Calculated properties

* orthorhombic AgMgPdPt (Pmmm), neutral Mg-on-Pt antisite defect (Mg_Pt), 32 atoms per supercell, pure elements as reference: r2SCAN formation energy -0.18 eV
* monoclinic InPd2 (C2/m), neutral Pd vacancy (V_Pd) (next to 6 In and 6 Pd), Pd-rich case, periodic cell with 36 atoms: PET-OMAD-S (machine-learned potential) formation energy 1.39 eV
* trigonal ordered Ga1.5Al1.5N2P (P3m1), neutral N vacancy (V_N) (site 3 of 4), 36 atoms per supercell, pure elements as reference: PBEsol formation energy 3.69 eV
* trigonal In3Ru2Sc3 (P31m), neutral Sc-on-In antisite defect (Sc_In), 24 atoms per supercell, pure elements as reference: PET-OMat-S (machine-learned potential) formation energy -0.09 eV
* hexagonal MoSe8TaW2 (P-6m2), neutral Li interstitial defect (Li_i), 36 atoms per supercell, pure elements as reference: PET-OMAD-S (machine-learned potential) (remark: doubtful: it includes the strain energy of another functional's geometry) formation energy -0.87 eV
* orthorhombic ordered Sn0.25Si0.25Ge0.5 (Pmc21), neutral Si-on-Ge antisite defect (Si_Ge) (site 2 of 2), 32 atoms per supercell, pure elements as reference: LDA (remark: doubtful: it includes the strain energy of another functional's geometry) formation energy 0.15 eV
* monoclinic BaO3Ti (C2/m), neutral H interstitial defect (H_i), 30 atoms per supercell, pure elements as reference: HSE06 (remark: doubtful: the cell isn't fully relaxed) formation energy 0.59 eV
* orthorhombic CGaTi3 (Cmmm), neutral Ga self-interstitial (Ga_i), 30 atoms per supercell, pure elements as reference: r2SCAN+D3(BJ)-ATM formation energy 1.28 eV
* monoclinic As6La5Y (C2/m), neutral As vacancy (V_As) (site 1 of 2), 36 atoms per supercell, pure elements as reference: PBEsol formation energy 3.14 eV
* Ir2Rh9Pt (P4/mmm), neutral Rh vacancy (site 4 of 4), 48-atom cell, from the pure elements: PBEsol formation energy 1.83 eV
* tetragonal Al3MoSc4 (I4/mmm), neutral Al vacancy (V_Al) (8-fold site), 32 atoms per supercell, pure elements as reference: SevenNet-l3i5 (machine-learned potential) formation energy 1.24 eV
* tetragonal AgCl6CuTl2 (I4/mmm), neutral Cl vacancy (V_Cl) (site 2 of 2), 30 atoms per supercell, pure elements as reference: BLYP (remark: doubtful: it includes the strain energy of another functional's geometry) formation energy 0.29 eV
* Ir2Ga (P2/m), neutral H interstitial, 24-atom cell, Ga-rich: PBEsol formation energy 0.45 eV
* monoclinic Ru5Ta (C2/c), neutral Ru-on-Ta antisite defect (Ru_Ta), Ru-rich case, periodic cell with 36 atoms: HSE06 (remark: doubtful: it includes the strain energy of another functional's geometry) formation energy 0.51 eV
* trigonal PtSe8Sn2Ti (P3m1), neutral O interstitial defect (O_i), 36 atoms per supercell, pure elements as reference: LDA (remark: doubtful: it includes the strain energy of another functional's geometry) formation energy -0.78 eV
* orthorhombic GeRb2Zn (Cmcm), neutral Zn vacancy (V_Zn), 32 atoms per supercell, pure elements as reference: r2SCAN formation energy 1.76 eV
* tetragonal CuSc5Zn4 (P4/mmm), neutral Sc vacancy (V_Sc) (site 1 of 3), 40 atoms per supercell, pure elements as reference: r2SCAN formation energy 2.19 eV
* Cr3Se8 (R-3), neutral Cr vacancy, 33-atom cell, Se-rich: r2SCAN (remark: doubtful: it includes the strain energy of another functional's geometry) formation energy 0.68 eV
* orthorhombic Pb3SSe3Sn (Amm2), neutral Sn-on-S antisite defect (Sn_S), 32 atoms per supercell, pure elements as reference: LAK (remark: doubtful: it includes the strain energy of another functional's geometry) formation energy 3.28 eV
* tetragonal MoTi5Zn4 (P4/mmm), neutral Ti vacancy (V_Ti) (site 3 of 3), 40 atoms per supercell, pure elements as reference: PET-OMat-S (machine-learned potential) formation energy 3.10 eV
* cubic BiZr (P213), neutral Zr self-interstitial (Zr_i), Zr-rich case, periodic cell with 32 atoms: HSE06 (remark: doubtful: it includes the strain energy of another functional's geometry) formation energy 4.19 eV
* monoclinic Al2GaIn3P6 (Pm), neutral P vacancy (V_P) (site 5 of 6), 24 atoms per supercell, pure elements as reference: r2SCAN formation energy 3.40 eV
* tetragonal Al3CuRu2 (P4/nmm), neutral C interstitial defect (C_i), 24 atoms per supercell, pure elements as reference: HSE06 (remark: doubtful: it includes the strain energy of another functional's geometry) formation energy 3.50 eV
* monoclinic Cu2F2H3KO8P2 (C2/m), neutral O vacancy (V_O) (site 1 of 3), 36 atoms per supercell, pure elements as reference: r2SCAN+D3(BJ) (remark: doubtful: the run may have ended in a false, metastable or unconverged electronic or spin state) formation energy 3.53 eV
* monoclinic Au9Ti (C2/m), neutral Au vacancy (V_Au) (site 1 of 5), Au-rich case, periodic cell with 30 atoms: HSE06 (remark: doubtful: it includes the strain energy of another functional's geometry) formation energy 0.54 eV
* rhombohedral Ba8PPd3 (R-3m), neutral Pd vacancy (V_Pd), 24 atoms per supercell, pure elements as reference: PBEsol formation energy 1.12 eV
* tetragonal Al5Ir (I4/mcm), neutral Kr interstitial defect (Kr_i), Ir-rich case, periodic cell with 24 atoms: PET-MAD-S 1.6 (machine-learned potential) formation energy 7.12 eV
* half-Heusler MnNiSb (F-43m), neutral Sb self-interstitial (Sb_i), 24 atoms per supercell, pure elements as reference: PBEsol formation energy 2.07 eV
* tetragonal Ag2FePd9 (P4/mmm), neutral Pd vacancy (V_Pd) (site 2 of 4), 24 atoms per supercell, pure elements as reference: PBEsol formation energy 1.25 eV
* orthorhombic Ba5Pd2Sn (Fmmm), neutral Pd vacancy (V_Pd) (site 2 of 2), 32 atoms per supercell, pure elements as reference: PET-OMat-S (machine-learned potential) formation energy 1.43 eV
* trigonal Cd2MgSe2Te (P3m1), neutral Te self-interstitial (Te_i), 24 atoms per supercell, pure elements as reference: r2SCAN formation energy 2.16 eV
* Cs2PdI2Br4 (I4/mmm), neutral I-on-Br antisite, 36-atom cell, from the pure elements: PBEsol formation energy 0.33 eV